Relaxed structures from a DFT study of a vacancy of O at the 180° domain wall on (110) in tetragonal PbTiO3

They can include metastable forms and reference structures, such as a clean host or a free molecule. Learned potentials proposed many of the starting structures, and made any amorphous part.

The defect with the wall at one place (O131Pb44Ti44, charge +2), relaxed in r2SCAN+rVV10:
219
Lattice="8.2658 5.5229 0 -8.2658 5.5229 0 -0.0016 2.7615 30.3827" pbc="T T T"
O -2.066 2.487 0.028
O 2.066 2.488 0.026
O -2.065 8.01 0.029
O 2.07 8.01 0.028
Pb -0.265 1.225 1.444
O -4.048 3.885 1.397
Ti -2.246 3.944 1.38
O 0.084 3.885 1.397
Ti 1.886 3.945 1.381
O 4.217 3.885 1.4
Pb -4.397 6.749 1.443
Pb -0.264 6.749 1.444
Pb 3.869 6.749 1.442
O 0.086 9.408 1.398
Ti -2.248 9.467 1.381
Ti 1.888 9.467 1.38
O -1.931 2.53 2.775
O 2.201 2.53 2.774
O -6.073 5.3 2.756
O -1.94 5.3 2.756
O 2.192 5.3 2.755
O 6.326 5.299 2.757
O -1.931 8.054 2.776
O 2.202 8.053 2.775
O 0.107 1.155 4.118
Pb -4.484 3.932 4.138
Pb -0.352 3.932 4.138
Pb 3.782 3.933 4.138
Ti -6.382 6.689 4.149
O -4.027 6.679 4.117
Ti -2.249 6.689 4.149
O 0.107 6.679 4.119
Ti 1.884 6.689 4.149
O 4.239 6.678 4.118
Ti 6.017 6.689 4.149
Pb -0.351 9.455 4.138
O -1.935 2.528 5.537
O 2.198 2.528 5.538
O -6.067 5.29 5.52
O -1.935 5.29 5.52
O 2.198 5.29 5.52
O 6.331 5.29 5.52
O -1.935 8.051 5.538
O 2.198 8.051 5.538
Pb -0.35 1.17 6.913
O -4.026 3.917 6.94
Ti -2.248 3.927 6.905
O 0.108 3.917 6.939
Ti 1.885 3.927 6.904
O 4.24 3.917 6.94
Pb -4.483 6.693 6.913
Pb -0.351 6.693 6.912
Pb 3.783 6.693 6.913
Ti -2.248 9.45 6.904
O 0.108 9.44 6.94
Ti 1.885 9.45 6.904
O -1.937 2.539 8.301
O 2.196 2.54 8.301
O -6.061 5.292 8.283
O -1.929 5.292 8.283
O 2.203 5.292 8.284
O 6.337 5.292 8.282
O -1.937 8.062 8.301
O 2.195 8.063 8.302
Pb -4.394 3.983 9.608
Pb -0.263 3.982 9.606
Pb 3.871 3.982 9.607
Pb -0.262 9.505 9.606
O 0.089 1.126 9.66
O -4.045 6.649 9.66
O 0.088 6.649 9.661
O 4.22 6.649 9.657
Ti -6.375 6.703 9.673
Ti -2.243 6.704 9.674
Ti 1.89 6.704 9.672
Ti 6.021 6.703 9.672
O -6.194 5.252 11.032
O -2.063 5.252 11.032
O 2.069 5.253 11.034
O 6.204 5.253 11.031
O -2.088 2.481 11.091
O 2.045 2.481 11.093
O -2.09 8.003 11.093
O 2.041 8.003 11.094
Ti -1.91 3.938 12.405
Ti 2.222 3.94 12.405
Pb -8.033 6.747 12.432
Pb -3.897 6.747 12.434
Pb 0.241 6.746 12.433
Pb 4.377 6.744 12.443
Ti -1.909 9.463 12.406
Ti 2.223 9.462 12.405
O -0.109 3.878 12.459
O 4.022 3.878 12.46
O -0.109 9.4 12.458
O 4.023 9.4 12.46
O -2.222 5.285 13.822
O 1.91 5.284 13.826
O -6.366 8.046 13.837
O -2.231 8.047 13.836
O 1.9 8.047 13.841
O 6.038 8.045 13.835
O -2.22 10.809 13.821
O 1.909 10.809 13.822
Pb 0.305 3.92 15.158
Ti -6.073 6.677 15.163
O -4.286 6.669 15.199
Ti -1.928 6.676 15.162
O -0.148 6.669 15.205
Ti 2.211 6.677 15.167
O 3.989 6.669 15.184
Ti 6.345 6.678 15.177
Pb 0.305 9.442 15.158
Pb 4.444 9.43 15.157
Pb -3.822 9.454 15.157
O -0.138 12.192 15.192
O -2.271 5.293 16.589
O 1.876 5.297 16.599
O -6.371 8.043 16.605
O -2.269 8.037 16.596
O 1.879 8.031 16.606
O 6.017 8.044 16.595
O -2.252 10.809 16.588
O 1.892 10.809 16.598
Pb -3.897 6.671 17.792
Pb 0.29 6.671 17.867
Pb 4.456 6.671 17.893
Pb 0.274 12.194 17.889
Ti -1.93 3.926 17.958
O -0.166 3.911 17.953
Ti 2.18 3.918 17.952
O -4.317 9.433 18.007
Ti -1.93 9.415 17.957
O -0.166 9.425 17.952
Ti 2.179 9.423 17.952
O 3.949 9.425 18.008
O -2.212 5.311 19.372
O 1.81 5.317 19.379
O -2.213 8.027 19.373
O 1.808 8.02 19.381
O -6.427 8.052 19.363
O 6.029 8.052 19.352
O -2.237 10.81 19.351
O 1.84 10.808 19.362
Pb 0.273 3.876 20.718
Ti -6.213 6.671 20.716
O -4.312 6.669 20.72
Ti -2.486 6.671 20.718
Ti 2.287 6.67 20.72
O 4.042 6.669 20.72
Ti 6.356 6.671 20.718
Pb 4.416 9.325 20.717
Pb -3.85 9.539 20.717
Pb 0.273 9.464 20.718
O -0.118 12.192 20.72
O -2.212 5.311 22.069
O 1.809 5.318 22.06
O -2.215 8.026 22.069
O 1.808 8.02 22.059
O -6.429 8.052 22.079
O 6.028 8.051 22.09
O -2.238 10.81 22.091
O 1.838 10.808 22.081
O -4.319 9.433 23.434
O 3.948 9.425 23.433
Ti -1.931 3.927 23.477
O -0.167 3.911 23.488
Ti 2.178 3.917 23.485
Pb 4.456 6.672 23.541
Ti -1.932 9.415 23.479
O -0.168 9.423 23.488
Ti 2.179 9.425 23.484
Pb 0.274 12.195 23.542
Pb -3.896 6.673 23.642
Pb 0.289 6.673 23.569
O 1.872 5.296 24.842
O -6.373 8.043 24.835
O -2.272 8.037 24.845
O 1.876 8.031 24.834
O 6.015 8.044 24.847
O 1.889 10.807 24.844
O -2.274 5.292 24.852
O -2.255 10.808 24.854
O -4.289 6.668 26.242
O -0.152 6.668 26.235
O -0.142 12.191 26.249
Pb 0.302 3.923 26.276
Ti -6.075 6.678 26.274
Ti -1.932 6.678 26.274
Ti 2.207 6.679 26.269
O 3.986 6.668 26.257
Ti 6.342 6.679 26.259
Pb 0.303 9.446 26.275
Pb 4.441 9.432 26.277
Pb -3.825 9.457 26.277
O -2.225 5.285 27.618
O 1.905 5.284 27.614
O -6.37 8.044 27.604
O -2.235 8.045 27.605
O 1.896 8.046 27.6
O 6.033 8.044 27.606
O -2.224 10.809 27.62
O 1.906 10.809 27.618
Ti -1.915 3.941 29.031
O -0.114 3.875 28.982
Pb 4.371 6.75 28.99
Pb -3.903 6.754 29
Pb 0.234 6.753 29.001
O -4.249 9.399 28.981
O -0.113 9.398 28.983
O 4.018 9.398 28.981
Ti -6.05 9.466 29.031
Ti -1.914 9.466 29.03
Ti 2.218 9.464 29.031
Pb 0.226 12.277 29
O -6.227 8.002 30.346
O -2.096 8.001 30.346
O 2.035 8.001 30.345
O 6.172 8.002 30.348

The defect with the wall at one place (O131Pb44Ti44, charge +2), relaxed in r2SCAN+rVV10:
219
Lattice="8.2658 5.5229 0 -8.2658 5.5229 0 -0.0016 2.7615 30.3827" pbc="T T T"
O -2.093 2.481 0.043
O 2.039 2.482 0.04
O -2.09 8.003 0.044
O 2.041 8.005 0.042
Pb -0.282 1.222 1.387
O -4.071 3.879 1.409
Ti -2.271 3.939 1.357
O 0.06 3.878 1.409
Ti 1.861 3.937 1.357
O 4.194 3.878 1.409
Pb -4.426 6.742 1.395
Pb -0.29 6.745 1.386
Pb 3.847 6.745 1.388
O 0.06 9.402 1.408
Ti -2.272 9.461 1.357
Ti 1.86 9.462 1.358
O -1.95 2.523 2.786
O 2.179 2.522 2.784
O -6.096 5.287 2.771
O -1.958 5.286 2.776
O 2.173 5.285 2.772
O 6.307 5.288 2.771
O -1.95 8.048 2.791
O 2.181 8.047 2.785
O 0.088 1.146 4.141
Pb -4.494 3.931 4.11
Pb -0.355 3.92 4.111
Pb 3.772 3.907 4.11
Ti -6.395 6.678 4.129
O -4.039 6.67 4.134
Ti -2.26 6.677 4.119
Ti 1.878 6.677 4.115
O 4.235 6.669 4.148
Ti 6.022 6.678 4.116
Pb -0.356 9.443 4.112
O 0.098 6.669 4.156
O 2.198 2.522 5.544
O -6.065 5.287 5.537
O -1.926 5.298 5.548
O 2.221 5.293 5.538
O 6.323 5.286 5.546
O 2.218 8.038 5.544
O -1.946 2.521 5.554
O -1.929 8.032 5.556
Pb 3.845 6.671 6.746
Pb -0.326 1.148 6.843
Pb -4.508 6.671 6.845
Pb -0.341 6.671 6.819
Ti -2.232 3.918 6.904
O 0.115 3.912 6.902
Ti 1.879 3.926 6.91
Ti -2.231 9.423 6.904
O 0.115 9.425 6.901
Ti 1.879 9.416 6.909
O -4 3.911 6.957
O 4.266 3.904 6.957
O -1.891 2.53 8.311
O 2.186 2.529 8.301
O -6.081 5.287 8.3
O -1.862 5.318 8.329
O 2.159 5.312 8.32
O 6.374 5.286 8.31
O -1.86 8.021 8.33
O 2.161 8.027 8.321
O 0.066 1.147 9.669
Pb 3.798 3.802 9.67
Pb -0.324 3.876 9.669
Pb -4.468 4.016 9.669
Ti -6.408 6.671 9.669
O -4.094 6.67 9.669
Ti -2.339 6.67 9.669
Ti 2.432 6.671 9.669
O 4.258 6.669 9.669
Ti 6.16 6.671 9.669
Pb -0.325 9.464 9.669
O -1.891 2.529 11.027
O 2.185 2.529 11.037
O -6.081 5.287 11.039
O -1.863 5.317 11.009
O 2.159 5.312 11.018
O 6.374 5.286 11.028
O -1.86 8.02 11.008
O 2.161 8.027 11.017
O -4.001 3.91 12.381
Ti -2.232 3.918 12.434
O 0.114 3.911 12.436
Ti 1.878 3.926 12.428
O -4.001 9.426 12.381
Ti -2.232 9.424 12.435
O 0.114 9.425 12.437
Ti 1.879 9.416 12.429
Pb -4.508 6.672 12.494
Pb -0.341 6.672 12.52
Pb 7.939 6.672 12.495
Pb 3.844 6.672 12.593
O -1.927 5.297 13.79
O 2.22 5.293 13.8
O -6.068 8.044 13.794
O -1.93 8.031 13.782
O 2.217 8.038 13.794
O 6.319 8.043 13.784
O -1.943 10.808 13.792
O 2.201 10.809 13.801
Pb -0.356 3.92 15.228
Pb 3.771 3.908 15.229
Ti -6.396 6.678 15.21
O -4.04 6.669 15.204
Ti -2.261 6.677 15.22
O 0.097 6.669 15.183
Ti 1.877 6.677 15.224
O 4.234 6.669 15.19
Ti 6.021 6.678 15.223
Pb -0.356 9.444 15.227
Pb 3.771 9.454 15.229
O 0.088 12.192 15.197
O -1.951 8.048 16.547
O -1.959 5.286 16.562
O 2.171 5.285 16.566
O -6.088 8.045 16.554
O 2.18 8.046 16.553
O 6.315 8.046 16.552
O -1.96 10.81 16.567
O 2.169 10.809 16.567
O 0.059 3.878 17.93
Pb -4.428 6.742 17.943
O -4.073 9.4 17.929
O 0.059 9.401 17.93
O 4.193 9.402 17.929
Ti -2.272 3.939 17.981
Ti 1.859 3.937 17.981
Pb -0.291 6.745 17.953
Pb 3.845 6.745 17.951
Ti -2.273 9.461 17.981
Ti 1.859 9.462 17.981
Pb -0.283 12.268 17.952
O -6.228 8.005 19.299
O -2.091 8.003 19.294
O 2.04 8.005 19.297
O 6.171 8.004 19.295
O -2.118 5.253 19.355
O 2.014 5.253 19.356
O -2.121 10.774 19.357
O 2.013 10.776 19.357
O -4.27 6.649 20.731
O -0.138 6.649 20.728
O 3.995 6.649 20.728
Ti -6.071 6.702 20.715
Ti -1.94 6.703 20.714
Ti 2.193 6.702 20.713
Ti 6.325 6.702 20.714
O -0.139 12.171 20.729
Pb 0.213 3.98 20.779
Pb -3.922 9.504 20.777
Pb 0.212 9.504 20.779
Pb 4.345 9.503 20.778
O -2.254 5.292 22.105
O 1.879 5.291 22.106
O -6.379 8.061 22.089
O -2.245 8.062 22.086
O 1.887 8.061 22.088
O 6.019 8.062 22.087
O -2.255 10.815 22.107
O 1.879 10.814 22.106
O -0.159 3.916 23.449
O -4.292 9.439 23.449
O -0.159 9.439 23.449
O 3.974 9.439 23.449
Ti -1.937 3.926 23.482
Ti 2.196 3.925 23.482
Pb -3.834 6.692 23.473
Pb 0.299 6.691 23.474
Pb 4.432 6.692 23.474
Ti -1.937 9.449 23.482
Ti 2.197 9.448 23.482
Pb 0.299 12.214 23.474
O -2.25 5.289 24.869
O 1.882 5.289 24.869
O -2.25 8.05 24.851
O 6.015 8.05 24.851
O -6.383 8.051 24.852
O 1.883 8.051 24.852
O -2.25 10.811 24.87
O 1.883 10.812 24.869
Pb 0.299 3.93 26.248
Ti -6.069 6.687 26.239
Ti -1.936 6.687 26.239
Ti 2.196 6.687 26.239
Ti 6.329 6.687 26.239
Pb -3.834 9.453 26.248
Pb 0.299 9.453 26.248
Pb 4.432 9.453 26.248
O -4.292 6.677 26.272
O -0.159 6.677 26.272
O 3.974 6.677 26.272
O -0.159 12.201 26.272
O -2.246 5.3 27.634
O 1.887 5.3 27.633
O -6.387 8.053 27.615
O -2.254 8.053 27.615
O 1.879 8.053 27.615
O 6.011 8.053 27.614
O -2.246 10.823 27.635
O 1.887 10.823 27.633
Pb -3.921 6.742 28.943
Pb 0.213 6.742 28.942
Pb 4.344 6.743 28.944
Pb 0.213 12.264 28.942
Ti -1.94 3.941 29.007
O -0.139 3.887 28.992
O -4.27 9.41 28.991
O -0.138 9.41 28.993
O 3.994 9.41 28.993
Ti -6.071 9.464 29.007
Ti -1.941 9.465 29.007
Ti 2.192 9.464 29.008
O -6.253 8.014 30.364
O -2.118 8.014 30.366
O 2.013 8.014 30.365
O 6.144 8.013 30.364

The defect with the wall at one place (O131Pb44Ti44, charge +2), relaxed in r2SCAN+rVV10:
219
Lattice="8.2658 5.5229 0 -8.2658 5.5229 0 -0.0016 2.7615 30.3827" pbc="T T T"
O -2.098 2.482 0.048
O 2.035 2.483 0.048
O -2.099 8.006 0.047
O 2.035 8.006 0.047
Pb -0.293 1.235 1.389
O -4.081 3.882 1.416
Ti -2.278 3.948 1.355
O 0.052 3.882 1.416
Ti 1.855 3.948 1.354
O 4.185 3.882 1.417
Pb -4.425 6.758 1.389
Pb -0.293 6.757 1.39
Pb 3.841 6.758 1.388
O 0.052 9.405 1.415
Ti -2.278 9.471 1.355
Ti 1.854 9.471 1.354
O -1.959 2.534 2.793
O 2.173 2.534 2.794
O -6.102 5.293 2.774
O -1.968 5.293 2.774
O 2.165 5.292 2.777
O 6.297 5.293 2.774
O -1.959 8.056 2.792
O 2.173 8.057 2.794
O 0.087 1.154 4.141
Pb -4.496 3.936 4.091
Pb -0.364 3.936 4.092
Pb 3.771 3.935 4.091
Ti -6.4 6.689 4.121
O -4.047 6.677 4.137
Ti -2.269 6.69 4.122
O 0.088 6.677 4.141
Ti 1.867 6.69 4.122
O 4.22 6.677 4.142
Ti 5.999 6.69 4.122
Pb -0.364 9.458 4.093
O -6.078 5.294 5.538
O -1.948 5.294 5.538
O 2.191 5.296 5.543
O 6.319 5.295 5.538
O -1.948 2.521 5.56
O 2.186 2.522 5.56
O -1.95 8.044 5.557
O 2.19 8.045 5.56
Pb -0.352 1.175 6.858
Ti -2.249 3.933 6.883
O 0.105 3.918 6.95
Ti 1.883 3.931 6.879
Pb -4.483 6.699 6.864
Pb -0.354 6.7 6.858
Pb 3.786 6.701 6.856
O 0.103 9.44 6.944
Ti -2.249 9.454 6.883
Ti 1.88 9.457 6.88
O -4.029 3.918 6.96
O 4.237 3.917 6.962
O -1.934 2.539 8.324
O 2.188 2.543 8.328
O -6.068 5.291 8.302
O -1.923 5.289 8.299
O 2.205 5.286 8.309
O 6.343 5.291 8.299
O -1.934 8.065 8.32
O 2.188 8.064 8.325
Pb -4.389 4.019 9.574
Pb -0.257 4.003 9.573
Pb 3.885 3.989 9.576
Ti 1.904 6.707 9.635
Pb -0.259 9.518 9.58
O 0.092 1.123 9.719
O -4.042 6.646 9.673
O 0.099 6.641 9.705
O 4.232 6.64 9.704
Ti -6.356 6.715 9.655
Ti -2.233 6.713 9.652
Ti 6.052 6.71 9.654
O -6.165 5.231 11.041
O -2.062 5.234 11.046
O 6.233 5.228 11.039
O -2.079 2.449 11.121
O 2.054 2.448 11.129
O 2.132 5.235 11.062
O -2.078 7.975 11.119
O 2.104 7.957 11.134
Pb 4.154 6.816 12.226
Pb 0.156 1.284 12.329
Ti -1.898 3.932 12.41
O -0.09 3.856 12.429
Ti 2.221 3.926 12.414
Pb -3.854 6.778 12.379
Pb 0.171 6.785 12.351
O -0.073 9.361 12.435
Ti -1.882 9.498 12.424
Ti 2.203 9.507 12.421
O 4.028 3.834 12.527
O 4.021 9.358 12.521
O -2.178 5.261 13.835
O 1.906 5.252 13.849
O -2.175 8.023 13.845
O -6.445 7.987 13.885
O 1.891 8.019 13.855
O 6.169 8.005 13.887
O -2.091 10.796 13.874
O 1.877 10.805 13.857
O 4.001 6.656 15.15
Pb 0.303 3.94 15.172
Pb -3.822 4.017 15.172
O -0.077 6.649 15.188
Ti -5.95 6.669 15.187
O -4.189 6.664 15.17
Ti -1.877 6.67 15.185
Ti 2.083 6.67 15.163
Ti 5.827 6.677 15.156
Pb -3.805 9.335 15.178
Pb 0.304 9.395 15.184
O 1.828 10.83 16.537
O -2.217 5.274 16.573
O 1.874 5.272 16.573
O -6.415 8.003 16.56
O -2.203 8.029 16.582
O 1.876 8.034 16.57
O 6.061 8.001 16.577
O -2.191 10.819 16.562
Ti -1.917 3.885 17.937
Ti 2.203 3.899 17.939
O -4.293 9.416 17.925
Ti 2.195 9.434 17.946
O 3.963 9.433 17.922
Ti -1.91 9.451 17.936
O -0.152 3.892 17.974
Pb -3.788 6.669 18.008
Pb 0.302 6.66 17.997
O -0.144 9.428 17.97
Pb 0.308 12.194 18.037
Pb 4.406 6.667 18.08
O -2.243 5.283 19.337
O 1.9 5.282 19.333
O -6.386 8.039 19.331
O -2.245 8.049 19.34
O 5.998 8.044 19.342
O 1.9 8.051 19.33
O -2.257 10.812 19.338
O 1.882 10.82 19.323
Pb 0.307 3.912 20.718
Ti -6.051 6.673 20.73
O -4.28 6.67 20.715
Ti -1.914 6.672 20.719
O -0.141 6.67 20.712
Ti 2.205 6.67 20.728
O 3.98 6.668 20.708
Ti 6.341 6.672 20.736
Pb -3.821 9.42 20.72
Pb 0.306 9.429 20.722
Pb 4.443 9.444 20.723
O -0.152 12.194 20.698
O -2.241 5.293 22.102
O 1.889 5.295 22.103
O -6.375 8.053 22.096
O -2.24 8.052 22.1
O 1.889 8.052 22.098
O 6.023 8.052 22.101
O -2.243 10.816 22.102
O 1.888 10.815 22.095
Ti -1.92 3.917 23.483
O -0.152 3.912 23.484
Ti 2.212 3.916 23.482
Pb -3.824 6.677 23.475
Pb 0.304 6.677 23.478
Pb 4.437 6.677 23.481
O -4.286 9.435 23.482
Ti -1.921 9.436 23.483
O -0.152 9.436 23.482
Ti 2.211 9.438 23.482
O 3.979 9.436 23.482
Pb 0.308 12.201 23.481
O -2.246 5.292 24.869
O 1.887 5.292 24.869
O -6.379 8.051 24.858
O -2.244 8.052 24.861
O 1.888 8.052 24.859
O 6.019 8.051 24.86
O -2.247 10.816 24.868
O 1.886 10.817 24.866
Pb 0.299 3.931 26.235
Ti -6.066 6.688 26.24
Ti -1.934 6.688 26.241
Ti 2.199 6.688 26.24
Ti 6.332 6.688 26.239
Pb -3.833 9.453 26.236
Pb 0.299 9.454 26.236
Pb 4.433 9.454 26.236
O -4.288 6.678 26.274
O -0.155 6.678 26.273
O 3.977 6.678 26.273
O -0.156 12.201 26.27
O -2.244 5.301 27.636
O 1.888 5.301 27.636
O -6.386 8.051 27.62
O -2.253 8.051 27.621
O 1.88 8.051 27.621
O 6.013 8.051 27.621
O -2.244 10.824 27.635
O 1.888 10.823 27.634
Pb -3.925 6.753 28.938
Pb 0.208 6.752 28.938
Pb 4.342 6.752 28.937
Pb 0.208 12.275 28.938
Ti -1.943 3.947 29.005
O -0.142 3.887 28.998
O -4.275 9.41 28.997
O -0.142 9.41 28.998
O 3.991 9.41 28.998
Ti -6.076 9.47 29.005
Ti -1.942 9.47 29.005
Ti 2.19 9.47 29.005
O -6.262 8.016 30.366
O -2.128 8.016 30.367
O 2.005 8.017 30.368
O 6.137 8.016 30.366

The defect with the wall at one place (O131Pb44Ti44, charge +2), relaxed in r2SCAN+rVV10:
219
Lattice="8.2658 5.5229 0 -8.2658 5.5229 0 -0.0016 2.7615 30.3827" pbc="T T T"
O -2.082 2.481 0.036
O 2.051 2.481 0.036
O -2.082 8.005 0.035
O 2.051 8.005 0.035
Pb -0.285 1.23 1.415
O -4.069 3.877 1.404
Ti -2.269 3.943 1.366
O 0.064 3.877 1.404
Ti 1.865 3.942 1.366
O 4.196 3.877 1.404
Pb -4.418 6.752 1.415
Pb -0.285 6.752 1.415
Pb 3.848 6.752 1.415
O 0.064 9.4 1.403
Ti -2.269 9.465 1.366
Ti 1.864 9.465 1.366
O -1.955 2.523 2.782
O 2.177 2.523 2.782
O -6.098 5.288 2.768
O -1.965 5.288 2.768
O 2.168 5.288 2.768
O 6.301 5.288 2.768
O -1.955 8.046 2.781
O 2.177 8.046 2.78
O 0.084 1.149 4.133
Pb -4.503 3.926 4.124
Pb -0.369 3.926 4.122
Pb 3.763 3.926 4.124
Ti -6.403 6.682 4.132
O -4.049 6.671 4.132
Ti -2.271 6.682 4.131
O 0.084 6.671 4.132
Ti 1.862 6.682 4.131
O 4.216 6.671 4.131
Ti 5.995 6.682 4.131
Pb -0.369 9.449 4.122
O -1.957 2.521 5.545
O 2.178 2.521 5.545
O -6.085 5.293 5.537
O -1.952 5.293 5.537
O 2.18 5.292 5.536
O 6.313 5.293 5.537
O -1.956 8.044 5.545
O 2.177 8.044 5.544
Pb -0.37 1.152 6.876
O -4.042 3.911 6.922
Ti -2.273 3.913 6.892
O 0.088 3.91 6.918
Ti 1.856 3.913 6.892
O 4.223 3.911 6.923
Pb -4.503 6.676 6.878
Pb -0.368 6.676 6.873
Pb 3.763 6.675 6.875
Ti -2.273 9.436 6.892
O 0.088 9.435 6.918
Ti 1.856 9.437 6.892
O -1.95 2.534 8.308
O 2.182 2.534 8.308
O -6.085 5.292 8.305
O -1.951 5.294 8.304
O 2.178 5.294 8.302
O 6.315 5.293 8.305
O -1.949 8.056 8.307
O 2.18 8.056 8.305
Pb -4.495 3.907 9.638
Pb 3.771 3.916 9.638
Ti -2.253 6.674 9.645
Ti 1.865 6.674 9.647
Ti 6.004 6.674 9.649
O 0.092 1.152 9.719
Pb -0.365 3.904 9.651
Ti -6.399 6.674 9.65
O -4.035 6.674 9.713
O 0.084 6.674 9.717
O 4.222 6.674 9.71
Pb -0.366 9.442 9.652
O -1.946 2.518 11.075
O 2.212 2.525 11.067
O -6.053 5.299 11.065
O -1.958 5.296 11.077
O 2.192 5.298 11.067
O 6.321 5.307 11.074
O 2.192 8.05 11.067
O -1.959 8.052 11.078
Pb -4.39 6.672 12.275
Pb -0.284 6.672 12.314
Pb 3.796 6.673 12.285
Ti -2.242 3.911 12.449
O 0.085 3.916 12.407
Ti 1.866 3.882 12.433
Pb 7.893 6.673 12.364
Ti -2.244 9.435 12.45
O 0.085 9.434 12.408
Ti 1.867 9.466 12.434
O -4.031 3.9 12.481
O -4.032 9.45 12.482
O -2.042 5.283 13.847
O 2.017 5.294 13.835
O -2.043 8.068 13.848
O 2.018 8.054 13.835
O 2.02 10.833 13.848
O -6.251 8.037 13.851
O 6.291 8.019 13.859
O -1.975 10.855 13.858
Ti 2.042 6.674 15.134
Pb 0.222 3.959 15.236
Ti -5.919 6.674 15.177
O -4.145 6.676 15.211
Ti -1.891 6.673 15.175
O -0.046 6.676 15.206
O 4.025 6.675 15.165
Ti 5.83 6.674 15.164
Pb 0.221 9.387 15.235
Pb -3.906 4.013 15.255
Pb -3.906 9.333 15.255
O -6.431 8.024 16.526
O 6.078 8.038 16.544
O -2.187 10.837 16.545
O 1.834 10.85 16.526
O -2.196 5.29 16.572
O 1.881 5.283 16.559
O -2.196 8.062 16.571
O 1.882 8.068 16.558
Ti -1.913 3.896 17.945
O -0.139 3.909 17.937
Ti 2.191 3.91 17.943
O -4.295 9.422 17.874
O -0.139 9.441 17.937
Ti 2.191 9.437 17.943
Ti -1.912 9.452 17.945
O 3.971 9.451 17.873
Pb -3.783 6.673 18.027
Pb 0.309 6.673 18.003
Pb 0.318 12.196 18.033
Pb 4.398 6.673 18.086
O -2.235 5.29 19.329
O 1.911 5.288 19.317
O -6.379 8.044 19.31
O -2.235 8.06 19.328
O 1.912 8.061 19.316
O 6.005 8.051 19.321
O -2.261 10.821 19.322
O 1.886 10.828 19.312
Pb 0.315 3.912 20.742
Ti -6.046 6.675 20.732
O -4.274 6.675 20.703
Ti -1.905 6.675 20.729
O -0.132 6.675 20.702
Ti 2.21 6.676 20.738
O 3.986 6.675 20.696
Ti 6.345 6.675 20.737
Pb -3.815 9.425 20.746
Pb 0.315 9.438 20.742
Pb 4.451 9.447 20.745
O -0.148 12.198 20.686
O -2.232 5.295 22.091
O 1.898 5.295 22.088
O -6.37 8.059 22.08
O -2.233 8.057 22.088
O 1.897 8.057 22.085
O 6.029 8.059 22.084
O -2.236 10.816 22.087
O 1.897 10.816 22.083
Ti -1.91 3.916 23.493
O -0.141 3.912 23.468
Ti 2.221 3.914 23.493
Pb -3.814 6.677 23.493
Pb 0.314 6.677 23.499
Pb 4.448 6.677 23.499
O -4.276 9.435 23.467
Ti -1.91 9.437 23.493
O -0.141 9.437 23.468
Ti 2.221 9.438 23.493
O 3.99 9.437 23.467
Pb 0.317 12.2 23.497
O -6.365 8.046 24.845
O -2.23 8.048 24.849
O 1.902 8.047 24.847
O 6.033 8.047 24.847
O -2.233 5.292 24.857
O 1.899 5.292 24.856
O -2.236 10.816 24.855
O 1.898 10.817 24.854
Ti 6.346 6.683 26.25
Pb 0.313 3.928 26.258
Ti -6.052 6.683 26.251
O -4.274 6.673 26.262
Ti -1.919 6.684 26.251
O -0.141 6.673 26.262
Ti 2.213 6.684 26.251
O 3.991 6.673 26.261
Pb -3.819 9.45 26.257
Pb 0.313 9.451 26.258
Pb 4.446 9.451 26.257
O -0.142 12.196 26.259
O -2.228 5.291 27.625
O 1.905 5.291 27.624
O -6.371 8.047 27.609
O -2.237 8.047 27.611
O 1.896 8.047 27.61
O 6.029 8.047 27.61
O -2.227 10.814 27.623
O 1.905 10.814 27.622
Ti -1.925 3.943 29.016
O -0.125 3.879 28.987
Pb -3.907 6.751 28.963
Pb 0.226 6.751 28.963
Pb 4.359 6.751 28.962
O -4.258 9.402 28.987
O -0.125 9.402 28.987
O 4.008 9.402 28.987
Ti -6.058 9.466 29.016
Ti -1.925 9.466 29.016
Ti 2.208 9.466 29.016
Pb 0.226 12.274 28.963
O -6.246 8.006 30.356
O -2.112 8.007 30.357
O 2.02 8.006 30.356
O 6.153 8.006 30.357
